Computed values

hybrid DFT (HSE06) run on L12 PbPt3 (Pm-3m) finished: N(E) within ~0.2 eV of EF = 0.214 states/eV per atom, Fermi-surface average of vF = 3.679 10⁵ m/s
DFT (r2SCAN) run on CsCl-type MnZn, constrained to the MnAl lattice finished: N(E) within ~0.2 eV of EF = 0.534 states/eV per atom, Fermi-surface average of vF = 5.619 10⁵ m/s, spin polarization around the Fermi energy = -45.75 %, maximum local spin moment = 3.847 μB [measured: unstrained Mn0.50Zn0.50 (alloy, β1, CsCl type, Pm-3m): ordered moment = 3.4 μB (for Mn, canted, total Mn moment, neutron diffraction)]
DFT (r2SCAN) run on B19 PtV (Pmma), +0.8% uniaxial strain parallel to [010] finished: N(E) within ~0.2 eV of EF = 0.969 states/eV per atom, Fermi-surface average of vF = 3.242 10⁵ m/s, strain energy per atom = 1.254 meV per atom, tension-positive uniaxial stress = 3.724 GPa
LAK run on Ca2Au3Si (Pmm2), on the lattice of Sr2Au3Si finished: N(E) within ~0.2 eV of EF = 0.437 states/eV per atom
rSCAN run on In3Al2NAs4 (R3m) finished: N(E) within ~0.2 eV of EF = 0.051 states/eV per atom
DFT-PBEsol run on Au7Ga (Fm-3m) finished: N(E) within ~0.2 eV of EF = 0.336 states/eV per atom
hybrid DFT (HSE06) run on Ag2AuCu (P4/mmm) finished: N(E) within ~0.2 eV of EF = 0.219 states/eV per atom, Fermi-surface average of vF = 12.47 10⁵ m/s
DFT (r2SCAN) run on AuNTi3 (Pm-3m), +1% equibiaxial strain in (001) finished: N(E) within ~0.2 eV of EF = 0.645 states/eV per atom, spin polarization around the Fermi energy = 50.64 %, maximum local spin moment = 0.298 μB, strain energy per atom = 0.795 meV per atom, average in-plane stress (σxx + σyy)/2 (tensile > 0) = 2.284 GPa
DFT-PBEsol run on S5Sn4 (I4/m) finished: N(E) within ~0.2 eV of EF = 0.420 states/eV per atom
hybrid DFT (HSE06) run on AlCl4MoO (C2), constrained to the MoTlOCl4 lattice finished: N(E) within ~0.2 eV of EF = 0.062 states/eV per atom, spin polarization around the Fermi energy = 100 %, maximum local spin moment = 1.949 μB
DFT-PBEsol run on MgPtAgIn (F-43m) finished: N(E) within ~0.2 eV of EF = 0.291 states/eV per atom, Fermi-surface average of vF = 11.64 10⁵ m/s, Hill-averaged shear modulus GH = 31.05 GPa, polycrystalline Young's modulus (Hill) = 85.62 GPa, single-crystal elastic constant C11 = 129.8 GPa, single-crystal elastic constant C12 = 111.7 GPa
DFT-PBEsol run on AgBaSrZn (F-43m) finished: N(E) within ~0.2 eV of EF = 0.828 states/eV per atom, Fermi-surface average of vF = 4.385 10⁵ m/s, Hill-averaged shear modulus GH = 15.59 GPa, polycrystalline Young's modulus (Hill) = 39.50 GPa, single-crystal elastic constant C11 = 44.68 GPa, single-crystal elastic constant C12 = 20.03 GPa